| Crystal | Space group | System | Theory | Remark | Result |
|---|---|---|---|---|---|
| reaction Cu(P(CH3)3)(acac)* → Cu(CH3C(O)CHC(CH2)O)(P(CH3)3)* + H* on Al-terminated θ-CuAl2(001) precovered with 5.5 C2H5 per nm² | - | 1.83 nm² cell, acac: acetylacetonate | RPBE//rev-vdW-DF2 | the surface itself rearranges; an adsorbed state may be short-lived; it may split as it lands; the layer rearranges into a higher form than its reference, and a lower one may exist; the reactant is unbound in this method, so this means little | Ea from the adsorbed reactant 4.25 eV |
| clean rutile GeO2(110) surface | - | etch step CF4(g) → CF3 (on 1 O) + F (on 1 Ge) (CF4 breaking its C-F bond), 1.07 nm² slab model | RPBE//r2SCAN+rVV10 | not checked against measurements; sensitive to the slab's thickness | energy of adsorption before reaction (negative = favourable) 0.23 eV; reaction energy from separated reactants to product -0.37 eV |
| magnesium oxide MgO | - | Fe_Mg, charge 0, spin 2, about C2h symmetry, nucleus: O with 5 Mg at 2.06 to 2.10 Å and 1 Fe at 2.15 Å, 2.15 Å from the atom with the most spin, mean of 4 alike | PBEsol on HSE06 geometries | - | isotropic part of the ¹⁷O hyperfine tensor -10.4 MHz; anisotropic ¹⁷O hyperfine coupling constant b (A∥ = a + 2b) -2.09 MHz; ¹⁷O CQ -0.94 MHz; spin-up minus spin-down electron count in the atom's Voronoi cell 0.063 electrons |
| cyclo[C(CH2)CHCHCHCH]* → cyclo[C(CH2)CCHCHCH]* + H* step on ZrSi2(021) (Si termination, axes c < a < b) | - | - | rev-vdW-DF2 | - | d(C–H) at the transition state for the bond being cleaved 1.64 Å; rigid-slab imaginary frequency at the first-order saddle point, given as a positive number 1018 1/cm; net charge on the adsorbate at the saddle point (Bader partitioning) -1.75 e; ΔE_ZPE‡ for the forward reaction -0.16 eV |
| gaseous CHF2 | - | name: difluoromethyl radical | G0W0@ωB97X-D3(BJ)//ωB97X-D3(BJ) | not checked against measurements | ionisation energy of occupied level 7, counted from the highest, degenerate levels grouped 18.7 eV; ionisation energy of occupied level 8, counted from the highest, degenerate levels grouped 19.8 eV; ionisation energy of occupied level 9, counted from the highest, degenerate levels grouped 19.9 eV; ionisation energy of occupied level 10, counted from the highest, degenerate levels grouped 23.2 eV; ionisation energy of occupied level 11, counted from the highest, degenerate levels grouped 23.7 eV; ionisation energy of occupied level 12, counted from the highest, degenerate levels grouped 38.6 eV |
| clean InAs(110) | - | reaction InCl(g) → InCl* (adsorption of a growth species), 1.57 nm² cell | HSE06-D3(BJ)//r2SCAN+rVV10 | not checked against measurements | adsorption energy (negative values indicate binding) -1.68 eV |
| amorphous In-Ga-Zn-O (In:Ga:Zn = 2:1:3) | - | O atom (neighbours Ga at 1.86 Å (which has 4 O), Ga at 1.96 Å (5 O), In at 2.24 Å (6 O), Ga at 2.33 Å (5 O)), melt-quench model no. 1, without defects, 1 eV smearing, energy calibration from the experimental ZnO peak position | LAK with a full core hole on r2SCAN geometries | not checked against measurements; a learned potential made the glass | cross section at the 1st of 2 maxima in the O K-edge NEXAFS spectrum 1.30 Mb; O K-edge XAS intensity at the top of peak 2 of 2 (as a cross section) 0.64 Mb |
| nickel silicide NiSi2 | Fm-3m | F at a vacancy trap on the Ni sublattice, F neighboring 2 Si, after a single Si hop from its own site to one normally held by Ni, counting the energy to form the vacancy, F2 gas as F source, removed Ni sent to its elemental reservoir | r2SCAN meta-GGA | not checked against measurements | E_sol (no ZPE) 1.28 eV; solution energy E_sol including zero-point energy 1.30 eV |
| tantalum silicide TaSi2 | P6222 | vacancy-mediated migration of Os, Ta-substitutional, in a pair with V_Ta, rich limits at Δμi = 0 or zero vacancy formation energy, whichever is reached first, without other compounds | RPBE on r2SCAN geometries | the same calculation in r2SCAN missed its lab check; an upper bound; diffusion in real samples may be far faster | diffusion activation energy at the equilibrium vacancy concentration under Ta-rich conditions 8.22 eV; diffusion activation energy at the equilibrium vacancy concentration under Si-rich conditions 6.89 eV |
| gaseous Co(CF3)(CO)4 | - | name: tetracarbonyl(trifluoromethyl)cobalt | binary-encounter-Bethe (BEB) theory on G0W0 levels//ωB97X-D3(BJ) | not checked against measurements | maximum total electron ionization cross section σ_max 20.2 Å²; position of the maximum in the electron ionisation cross-section 107 eV |
| low-density amorphous InGaZnO4 (5.53 g/cm³) | - | O atom (of a hydroxyl; neighbours Ga at 1.88 Å (which has 4 O), Zn at 2.00 Å (3 O); H at 0.983 Å; 0.98 Å from the defect) at two interstitial H from a split H2 (charge 0; as one H on metal and a hydroxyl; the metals nearest to either H are Zn at 1.7 Å, Zn at 1.7 Å, Zn at 2.3 Å, Ga at 2.4 Å and Ga at 2.6 Å) | LAK on r2SCAN geometries | such values missed their lab check; a learned potential made the glass; the sign means little, as η is near 1 | C_Q(¹⁷O) -4.60 MHz; asymmetry ηQ of the quadrupole coupling tensor 0.83 |
| silicon nitride wet-etch step in which aqueous HF with HCl breaks the Si-N bond of the model cluster Si(NHSiH3)(NH2)2-NH2 | - | associative reaction path, 1 M etchant as a preformed complex, 3 added explicit waters | ωB97M-V/SMD//B3LYP-D4 | this method missed its lab check; ωB97M-V's Si-N barriers are far below those from measured etch rates | gas-phase electronic energy component of the Gibbs free energy of activation at 25 °C 39.2 kJ mol⁻¹; ΔΔG‡_solv (continuum model, 25 °C) 4.8 kJ mol⁻¹; ΔZPVE term in ΔG‡ (25 °C) -9.8 kJ mol⁻¹; ΔH‡_thermal (25 °C, excl. ZPE) 2.5 kJ mol⁻¹; entropic contribution (−TΔS‡) to the Gibbs free energy of activation at 25 °C -6.4 kJ mol⁻¹ |
| gaseous ZnCl2(OMe2) | - | name: dichloro(dimethyl ether)zinc | G0W0@ωB97X-D3(BJ)//ωB97X-D3(BJ) | - | ionisation energy of occupied level 1, counted from the highest, degenerate levels grouped 11.0 eV |
| interstitial In near the interface of amorphous HfO2 on amorphous InGaZn4O7 | - | 1.6 Å into the amorphous InGaZn4O7 from interface 1, bonded to 5 O at charge +3 | HISS | one site in one model; shallow levels aren't counted; includes a wider rearrangement of the stack | charge state stable throughout the band gap of amorphous InGaZn4O7 3 e |
| hydroxylated α-Al2O3(1-102), with 4.1 terminal OH and 4.1 bridging OH per nm², after replacing 8.2 OH per nm² by F | - | removal of one surface atom as AlF3(g), 1.22 nm² cell | r2SCAN+rVV10 | not checked against measurements; a rebuilt layer, which a real surface needn't reach; an upper bound; the starting surface has a lower form | energy required for removal at the least strongly held site found, any ligands being taken from the surface 5.20 eV |
| zinc oxide ZnO | - | (Vac_O–Cu_Zn) defect complex, total magnetic moment 0 μB for q = +1 and 1 μB for q = 0 | HISS | one charge is never the lowest (negative U) | offset ΔQ of the potential energy curve minima for charge states +1 and 0 10.69 amu^½ Å; ΔR_max between charge states +1 and 0 0.75 Å |
| pristine (001) facet of monoclinic-phase ZrO2 | - | ordered monolayer of the alcohol C18H38O (R-OH → RO* + H*, R = octadecyl, H* on a surface anion), 3.73 molecules/nm², 1 per cell | rev-vdW-DF2 | not checked against measurements; the surface may rebuild to a lower form | reaction energy per molecule relative to the uncoated surface and gas-phase molecules (negative = favorable) -3.37 eV; SAM formation energy per area vs the unfunctionalized surface and gas-phase precursor (favorable when negative) -12.6 eV/nm² |
| β-Ga2O3 | - | (Li_Ga–Hf_Ga) defect complex, charge +1, spin 1, on the Ga site with 4 O at a mean 1.84 Å and the Ga site with 6 O at a mean 2.00 Å, about C1 symmetry, nucleus: O with 2 Ga at 1.89 to 2.01 Å and 1 Li at 1.93 Å, 2.99 Å from the atom with the most spin | HSE06 hybrid DFT | - | isotropic part of the ¹⁷O hyperfine tensor -29.4 MHz; anisotropic ¹⁷O hyperfine coupling constant b (A∥ = a + 2b) -63.7 MHz; ¹⁷O CQ -12.7 MHz; asymmetry of the EFG tensor 0.52; spin-up minus spin-down electron count in the atom's Voronoi cell 0.838 electrons; spin-up minus spin-down s occupation in the atom's PAW sphere 0.013 electrons |
| MoO2I2* + Si* → MoO2I* + SiI* on Mo(111) | - | - | harmonic transition-state theory on rev-vdW-DF2 | this method missed its lab check on barriers; a bond is so stretched that an adsorbate may be little more than its pieces; no saddle, and the path may rise further; a reactant or product has no intact minimum | lg(kf/s⁻¹) at 200 °C, site-normalised, unit coverages -1.4; lg(kf/s⁻¹) at 300 °C, site-normalised, unit coverages 1.0; lg(kf/s⁻¹) at 400 °C, site-normalised, unit coverages 2.7 |
| bare monoclinic-phase HfO2 (001) substrate | - | Si atom (in Cl4Si2; bonded to 2 Cl and Si, and to O of the surface; one of 2 alike) of reacted Si2Cl6 (split into Cl4Si2 (on O) and 2 × Cl (on Hf)), θ = 0.95 nm⁻² | r2SCAN ΔSCF on r2SCAN+rVV10 geometries | its lab check passed, but had no case like this; the surface is metastable, as it has a lower form; other products may be lower | BE(Si 2p3/2) relative to E_vac of the surface prior to adsorption (single-line experimental calibration) 107.12 eV |
| amorphous Ga-Zn mixed oxide with a molar Ga-to-Zn ratio of 1:1 | - | Zn atom (bonded to 4 O; 3.45 Å from the defect) at an O vacancy holding one H (charge +1; as H on metal; the missing O was bonded to 2 Ga and 1 Zn; nearest metals Ga at 1.8 Å, Ga at 2.7 Å, Zn at 3.0 Å, Zn at 3.5 Å and Ga at 3.6 Å) | r2SCAN meta-GGA | not checked against measurements; a learned potential made the glass; without the cell's charged background, about 0.2 eV higher per unit of positive charge; with the core hole its sign may differ | initial-state Zn 1s binding energy relative to the average for zinc in the defect-free film -0.15 eV; initial-state chemical shift of the Zn 1s XPS binding energy from the same atom's defect-free value -0.01 eV |
| beta-Si3N4 | P63/m | interstitial Au, charge +1, no free-carrier scattering, 1e20 defects/cm³, averaged over directions | r2SCAN + T-matrix and Boltzmann transport | this method missed its lab check on dopants that give free carriers; the defect's scattering is probably a little low; this method makes the pure crystal's conductivity far too high | κL (300 K, massless defect, IFC perturbation only) 164 W/(m·K) |
| InP (F-43m) with N on 1.56% of the P sites (3.1×10²⁰ cm⁻³) | - | periodic array of neutral dopants, at the undoped r2SCAN+rVV10 lattice, no spin-orbit coupling | LAK on r2SCAN geometries | not checked against measurements | change in energy on doping of the lowest level arising from the conduction band edge splitting -0.360 eV; unfolded spectral weight of the lowest component of the split conduction band minimum 57 %; ΔE of the second-lowest split CBM level (doped minus undoped) 0.310 eV; fraction of conduction-band-edge spectral weight in the second lowest of the split levels 40 % |
| CH4* → CH3* + H* step on an Rh(211) surface pre-dosed with 7.5 CH3 per nm² | - | lateral cell area: 1.07 nm² | r2SCAN+rVV10//rev-vdW-DF2 | not checked against measurements; the slab's lower magnetic state isn't used | ΔEr (each adsorbed species calculated separately) 0.75 eV |